DFT results

## GaInMgO4 (Imma)
HSE06 results
calculated E_g^dir: 3.68 eV
calculated E_gap with SO coupling: 3.68 eV

## SmB7O16H8 (P-1)
HSE06 results
remark: 4f levels left out
calculated E_g^dir: 7.82 eV